Computed values

Rb3Cd2Cl7 in I4/mmm, (100) surface, 7.8 Å film; DFT-LDA; E_vac − E_VBM: 6.09 eV
CaH4KRb in I4mm, (100) surface, 4.4 Å film; DFT-LDA; E_vac − E_VBM: 4.15 eV